Computed values

Q: What does HISS give for V_C close to the interface between nitrided SiO2 and the polar faces of 4H-SiC (3.2 Å into the 4H-SiC from interface 2, the C face, (000-1), of 4H-SiC against nitrided SiO2, at a site bonded to 4 Si) (remark: one site in one model; includes a wider rearrangement of the stack; the carrier is trapped on other atoms nearby; involves a charge that breaks a bond of the interface's own; not converged with the cell's size; the same calculation in HSE06 missed its lab check)?
A: The effective U for charge state +1 is 0.33 eV.

Task: estimate the r2SCAN result for a near-interface H interstitial at Al2SiO5 on GaN(0001) (amorphous Al2SiO5 side of interface 1, 5.0 Å in, GaN Ga face (0001), bonds to 1 O when q = +1, to 1 Si when q = -1) (remark: one site in one model; the H stays a proton, with its electrons on the stack's own atoms; the same calculation in HSE06 missed its lab check).
Answer: effective U for charge state 0 -4.00 eV

Task: estimate the HISS result for Ga vacancy near the pseudomorphic Al0.25Ga0.75N/GaN(0001) interface (Al0.25Ga0.75N side of interface 2, which is the N-polar (000-1) face of GaN, 3.5 Å in, 4 N nearest neighbours) (remark: one site in one model; the defect moves or rebonds away from this site; includes a wider rearrangement of the stack; a broken-symmetry spin state; the same calculation in HSE06 missed its lab check).
Answer: effective U for charge state +2 -1.07 eV and effective U for charge state +1 1.14 eV

Task: estimate the HSE06 result for an Al vacancy near the interface of Al2O3 on Al0.25Ga0.75N(0001) (4.1 Å into the Al0.25Ga0.75N from interface 2, the N face, (000-1), of Al0.25Ga0.75N against Al2O3, at a site bonded to 4 N) (remark: one site in one model; the defect moves or rebonds away from this site; a broken-symmetry spin state; this method missed its lab check).
Answer: effective U for charge state +2 -0.05 eV and effective U for charge state +1 -0.16 eV

Q: What does DD-PBE0 give for one N atom replacing one O atom in amorphous In-Zn oxide (In:Zn atomic ratio 5:1) (in place of an O atom that had three In nearest neighbors at 2.05, 2.09 and 2.09 Å) (remark: a learned potential made the glass; not checked against measurements, and a related check on crystals missed; a single hole may be bound too weakly; one site in one model; may include the glass's own relaxation; includes a lasting rearrangement of the glass)?
A: The effective U parameter (correlation energy) is -0.75 eV.

Q: What does HSE06 give for Ga_i near the amorphous SiO2/amorphous InGaZnO4 interface, model 2 (0.5 Å into the amorphous InGaZnO4 from interface 2, bonded to 5 O at charge +3, bonded to 1 In + 3 O at charge +1) (remark: one site in one model; includes a wider rearrangement of the stack; the defect moves or rebonds away from this site; not converged with the cell's size; its depth differs with its charge; this method missed its lab check)?
A: The effective U for charge state +2 is -1.96 eV.

Q: What does HSE06 give for an In vacancy near the interface of Al2O3 on an In-terminated InP(001) surface (depth 3.5 Å into InP from interface 1 (top cation-terminated InP(001)/Al2O3 interface), bonded to 4 P) (remark: one site in one model; the defect moves or rebonds away from this site; includes a wider rearrangement of the stack; this method missed its lab check)?
A: The effective U for charge state 0 is 0.10 eV and the effective U for charge state -1 is 0.34 eV.

Task: estimate the r2SCAN result for C_i near the a-HfO2/a-InGaZn4O7 interface (4.5 Å into the amorphous InGaZn4O7 from interface 2, bonded to 3 O at charge +4, bonded to 1 Ga + 2 O at charge +2) (remark: one site in one model; includes a wider rearrangement of the stack; the defect moves or rebonds away from this site; not converged with the cell's size; the same calculation in HSE06 missed its lab check).
Answer: effective U for charge state +3 -0.85 eV

Task: estimate the HISS result for a vacant N site near the interface of Si3N4 on both polar faces of Al0.25Ga0.75N (5.0 Å inside a-Si3N4, from interface 1, the metal face (0001) of Al0.25Ga0.75N against Si3N4, at a 3-fold Si-coordinated site) (remark: one site in one model; includes a wider rearrangement of the stack; the same calculation in HSE06 missed its lab check).
Answer: effective U for charge state 0 0.69 eV

Task: estimate the HSE06 result for H_i in the interface region of HfO2 on In-terminated InAs(001) (7.1 Å into the InAs from interface 2, the lower cation-terminated (001) face of InAs against HfO2, bonded to 1 As at charge +1, bonded to 1 In at charge -1) (remark: one site in one model; its depth differs with its charge; this method missed its lab check).
Answer: effective U for charge state 0 -0.95 eV

Task: estimate the r2SCAN result for one N atom replacing one O atom in amorphous Ga-Zn oxide (Ga:Zn atomic ratio 2:1) (on the oxygen site formerly bound to gallium at 1.94 and 2.13 Å and to zinc at 1.97 and 1.98 Å) (remark: a learned potential made the glass; not checked against measurements, and a related check on crystals missed; a single hole may be bound too weakly; one site in one model; includes a lasting rearrangement of the glass).
Answer: effective U parameter (correlation energy) -0.36 eV

Q: What does HISS give for an interstitial O2 molecule in amorphous In-Zn oxide (In:Zn = 2:1) (mean over sites beside voids) (remark: a learned potential made the glass; not checked against measurements, and a related check on crystals missed)?
A: The effective U parameter (correlation energy) is 0.41 eV.

Task: estimate the DD-PBE0 result for interstitial O in amorphous In-Ga-O with an In/Ga atomic ratio of 2/1 (site hosting a peroxide anion at net defect charge 0, cation–O distances 2.07 Å (Ga), 2.31 and 2.55 Å (both In) for one atom, 2.14 and 2.19 Å (both In) for the other) (remark: a learned potential made the glass; not checked against measurements, and a related check on crystals missed; a single hole may be bound too weakly; one site in one model).
Answer: effective U parameter (correlation energy) -0.87 eV

Task: estimate the TASK result for an As vacancy near the interface of Al2O3 on As-terminated In0.5Ga0.5As(001) (3.8 Å into the In0.5Ga0.5As from interface 1, the upper As-terminated (001) face of In0.5Ga0.5As against Al2O3, at a site bonded to 2 Ga + 2 In) (remark: one site in one model; the defect moves or rebonds away from this site; includes a wider rearrangement of the stack; not converged with the cell's size; the same calculation in HSE06 missed its lab check).
Answer: effective U for charge state -2 -0.35 eV

Task: estimate the HISS result for an interface-adjacent O vacancy for o-Hf0.5Zr0.5O2(100) on a-Al2O3 (5.9 Å from interface 1 on the o-Hf0.5Zr0.5O2 side, site with 1 Hf and 2 Zr neighbours) (remark: one site in one model; the same calculation in HSE06 missed its lab check).
Answer: effective U for charge state 0 1.05 eV and effective U for charge state -1 -0.06 eV

Q: What does TASK give for substitutional Zn on an Hf site near the amorphous HfO2/amorphous InGa3Zn2O8 interface (z = 2.5 Å into a-HfO2 (z = 0 at interface 2), bonding neighbors: 6 O) (remark: one site in one model; includes a wider rearrangement of the stack; involves a charge at which the stack's own anions bond to each other; not converged with the cell's size; the same calculation in HSE06 missed its lab check)?
A: The effective U for charge state +1 is -1.01 eV, the effective U for charge state 0 is 1.39 eV and the effective U for charge state -1 is -0.75 eV.